First-principles data

zinc telluride (ZnTe) (P6$_{4}$22), Ir$_{\mathrm{Zn}}$, substituted fraction x = 1/12; mTASK; calculated largest energy gap near the Fermi level 0.696 eV; calculated highest occupied to lowest unoccupied eigenvalue gap 0.000 eV [experiment: undoped ZnTe (F-43m): band gap 2.26 eV (298 K)]
CuHfNS (R-3m), As substituting for S, 1 in 8; LDA; calculated largest energy gap near the Fermi level 0.274 eV; calculated highest occupied to lowest unoccupied eigenvalue gap 0.000 eV
cadmium stannate (Cd$_{2}$SnO$_{4}$) (Pbam), Ge$_{\mathrm{Cd}}$, 6.25% Ge-doped; HSE03; calculated largest energy gap near the Fermi level 1.141 eV; calculated highest occupied to lowest unoccupied eigenvalue gap 1.141 eV
Cd$_{3}$S$_{2}$Se (Fdd2), Cl$_{\mathrm{Se}}$, substituted fraction x = 1/4; r²SCAN+D4; calculated largest energy gap near the Fermi level 1.193 eV; calculated highest occupied to lowest unoccupied eigenvalue gap 0.000 eV
Ti$_{2}$PtNiGe$_{2}$ (P-4m2), Si$_{\mathrm{Ge}}$, substituted fraction x = 1/8; HISS; calculated largest energy gap near the Fermi level 0.610 eV; calculated highest occupied to lowest unoccupied eigenvalue gap 0.610 eV
SnSi7C8 (Pmm2); HISS+SOC; calculated largest energy gap near the Fermi level 2.250 eV; calculated highest occupied to lowest unoccupied eigenvalue gap 2.250 eV; VRH shear modulus G 192.5 GPa; Hill Young's modulus E$_{H}$ 452.1 GPa; isotropic Poisson ratio (VRH) 0.174; empirical Vickers hardness estimate 29.07 GPa
MgVO$_{2}$ (C2/m), Y$_{\mathrm{Mg}}$, substituted fraction x = 1/8; HSE06 (remark: doubtful: the moment doesn't fit the electron count, so bands are partly filled on this k-mesh); calculated largest energy gap near the Fermi level 1.010 eV; calculated highest occupied to lowest unoccupied eigenvalue gap 0.000 eV; total spin magnetic moment of the cell 0.750 μ_B; largest on-site spin moment 2.584 μ_B
Sr2MgPoO6 (C2/m), Te substituting for Po, 1 in 4; PBEsol (remark: doubtful: the cell isn't fully relaxed); calculated largest energy gap near the Fermi level 1.489 eV; calculated highest occupied to lowest unoccupied eigenvalue gap 1.378 eV
α-tellurium dioxide (P4$_{1}$2$_{1}$2), Co$_{\mathrm{Te}}$, substituted fraction x = 1/8; HSE06 (remark: doubtful); calculated largest energy gap near the Fermi level 1.205 eV [experiment: undoped TeO2 (α, P41212): optical gap 3.75 eV]
Sr$_{2}$H$_{3}$B$_{5}$O$_{11}$ (C2), neutral V$_{\mathrm{O}}$ (site 6 of 6), calculated in a cell of 42 atoms; HSEsol; calculated largest energy gap near the Fermi level 5.509 eV; calculated highest occupied to lowest unoccupied eigenvalue gap 5.509 eV
GeBiTe$_{3}$ (P-31m), Pb$_{\mathrm{Bi}}$, substituted fraction x = 1/6; rSCAN; calculated largest energy gap near the Fermi level 0.508 eV; calculated highest occupied to lowest unoccupied eigenvalue gap 0.000 eV
Ge$_{2}$Si (Pmm2); BEEF-vdW; calculated largest energy gap near the Fermi level 0.490 eV; calculated highest occupied to lowest unoccupied eigenvalue gap 0.490 eV
Y2Si2O7 (P21/m), Br substituting for O (site 3 of 5), 1 in 28; HSE06; calculated largest energy gap near the Fermi level 3.701 eV; calculated highest occupied to lowest unoccupied eigenvalue gap 1.705 eV; total spin magnetic moment of the cell 1 μ_B; largest on-site spin moment 0.057 μ_B
chalcopyrite silver gallium sulfide, In$_{\mathrm{Ga}}$, 10% In-doped; r2SCAN; calculated largest energy gap near the Fermi level 1.478 eV; calculated highest occupied to lowest unoccupied eigenvalue gap 1.478 eV [experiment: undoped AgGaS2 (I-42d): band gap 2.62 eV (298 K)]
LiNbO3-type lithium tantalate; HSE06; calculated largest energy gap near the Fermi level 5.415 eV; calculated highest occupied to lowest unoccupied eigenvalue gap 5.415 eV [experiment: band gap 4.8 eV]
pyrite-type GeN$_{2}$ (Pa-3); HSE12s; calculated largest energy gap near the Fermi level 4.357 eV; calculated highest occupied to lowest unoccupied eigenvalue gap 4.357 eV
B3 beryllium sulfide, Sn$_{\mathrm{S}}$, substituted fraction x = 1/16; PBEsol+SOC (remark: doubtful: the moment doesn't fit the electron count, so bands are partly filled on this k-mesh); calculated largest energy gap near the Fermi level 1.402 eV; calculated highest occupied to lowest unoccupied eigenvalue gap 0.000 eV [experiment: undoped BeS (F-43m): band gap 5.5 eV]
MgVO$_{3}$ (Cmcm), Zn$_{\mathrm{V}}$, 8.33% Zn-doped; HSE06 (remark: doubtful); calculated largest energy gap near the Fermi level 1.683 eV
ordered In$_{0.5}$Ga$_{0.5}$P$_{0.25}$As$_{0.75}$ (P-4m2); HSE06; calculated largest energy gap near the Fermi level 0.955 eV; calculated highest occupied to lowest unoccupied eigenvalue gap 0.955 eV
NaSrRhF6 (P312), La substituting for Sr, 25% La; ωB97X; calculated largest energy gap near the Fermi level 3.539 eV; calculated highest occupied to lowest unoccupied eigenvalue gap 0.000 eV; total spin magnetic moment of the cell 1 μ_B; largest on-site spin moment 0.448 μ_B
ordered Cd$_{0.5}$Zn$_{0.5}$S$_{0.75}$Te$_{0.25}$ (Pm), neutral Zn$_{\mathrm{Cd}}$ (next to 3 S and 1 Te), calculated in a cell of 32 atoms; HSE12; calculated largest energy gap near the Fermi level 1.939 eV; calculated highest occupied to lowest unoccupied eigenvalue gap 1.939 eV
ZnGa2GeO6 (P-3m1), neutral Ga-on-Zn antisite, 40-atom cell; vdW-DF-cx; calculated largest energy gap near the Fermi level 0.972 eV; calculated highest occupied to lowest unoccupied eigenvalue gap 0.000 eV
gamma-nickel orthosilicate, Hf$_{\mathrm{Ni}}$, substituted fraction x = 1/8; PBEsol; calculated largest energy gap near the Fermi level 0.565 eV; calculated highest occupied to lowest unoccupied eigenvalue gap 0.000 eV
Mg$_{3}$Cd$_{3}$SSe$_{5}$ (Cm), Li$_{\mathrm{Mg}}$ (site 2 of 3), substituted fraction x = 1/9; HSE06; calculated largest energy gap near the Fermi level 2.487 eV; calculated highest occupied to lowest unoccupied eigenvalue gap 0.000 eV
ordered In$_{0.4}$Ga$_{0.2}$Al$_{0.4}$N (I-4m2), neutral Al$_{\mathrm{Ga}}$, calculated in a cell of 50 atoms; DD-r²SCANH; calculated largest energy gap near the Fermi level 2.499 eV; calculated highest occupied to lowest unoccupied eigenvalue gap 2.499 eV
ordered Hg$_{0.25}$Zn$_{0.75}$S$_{0.25}$Se$_{0.75}$ (P1), neutral S$_{\mathrm{Se}}$ (next to 1 Hg and 3 Zn), calculated in a cell of 32 atoms; HSE06; calculated largest energy gap near the Fermi level 1.541 eV; calculated highest occupied to lowest unoccupied eigenvalue gap 1.541 eV
MgHg2Te3 (Imm2), Zn substituting for Mg, 1 in 5; r2SCAN; calculated largest energy gap near the Fermi level 0.482 eV; calculated highest occupied to lowest unoccupied eigenvalue gap 0.482 eV
ordered ZnS$_{0.375}$Se$_{0.25}$Te$_{0.375}$ (Pm), neutral V$_{\mathrm{Te}}$ (site 2 of 3), calculated in a cell of 32 atoms; LDA; calculated largest energy gap near the Fermi level 0.782 eV; calculated highest occupied to lowest unoccupied eigenvalue gap 0.782 eV
Pb$_{6}$SSe$_{3}$Te$_{2}$ (C2/m), neutral Se$_{\mathrm{Pb}}$ (site 2 of 2), calculated in a cell of 36 atoms; r²SCAN+rVV10; calculated largest energy gap near the Fermi level 0.648 eV; calculated highest occupied to lowest unoccupied eigenvalue gap 0.648 eV
LaYCu2O2Te2 (P4mm); HSE06; calculated largest energy gap near the Fermi level 2.023 eV; calculated highest occupied to lowest unoccupied eigenvalue gap 2.023 eV
zirconium tetrafluoride (ZrF$_{4}$) (I4$_{1}$/amd); HSE06; calculated largest energy gap near the Fermi level 8.113 eV; calculated highest occupied to lowest unoccupied eigenvalue gap 8.113 eV
ordered Hg$_{0.25}$Zn$_{0.75}$Se (P3m1); PBEsol; calculated largest energy gap near the Fermi level 0.201 eV; calculated highest occupied to lowest unoccupied eigenvalue gap 0.201 eV